GeTi₂ in #157, Si_Ge center (site 1 of 2), substituted fraction x = 1/9 | r²SCAN | substitution energy: -0.3 eV
orthorhombic dicobalt silicide, Sn_Co center (site 1 of 2), substituted fraction x = 1/16 | optB86b-vdW (remark: doubtful: it includes the strain energy of another functional's geometry) | substitution energy: 2.3 eV
Ba2Pd4Sn3Bi in C222, Sb substituting for Sn (5-fold site), 1 in 9 | r²SCAN | substitution energy: -0.4 eV
Sc₆Te₂Zn in #189, Ti_Sc center (12-fold site), substituted fraction x = 1/18 | PET-OMat-S (machine-learned potential) | substitution energy: 0.4 eV
ScRh2Ni in P4/mmm, Ir substituting for Rh, 1 in 16 | PET-OMat-S (machine-learned potential) | substitution energy: 0.0 eV
YSc2ZrSb2 in I4mm, Nb substituting for Zr, 1 in 5 | HSE | substitution energy: 1.5 eV
pilsenite (Bi₄Te₃) in #166, Pb_Bi center (6-fold site), substituted fraction x = 1/16 | r²SCAN | substitution energy: -0.5 eV
AuPt₃Si₄Sr₂ in #115, Ga_Au center, substituted fraction x = 1/4 | N12 | substitution energy: -0.2 eV
AgCuInGaSe4 in I-4, Zn substituting for Cu, 1 in 4 | SevenNet-l3i5 (machine-learned potential) | substitution energy: -0.7 eV
TiNi2Te3 in P21/m, Zr substituting for Ti, 1 in 4 | rVV10 | substitution energy: -0.4 eV
Ba2MgMoO6 in Fm-3m, S substituting for O, 1 in 24 | r²SCAN | substitution energy: 4.1 eV
anti-ReO3-type sodium nitride, O_N center, substituted fraction x = 1/8 | WC (remark: doubtful: it includes the strain energy of another functional's geometry) | substitution energy: -4.2 eV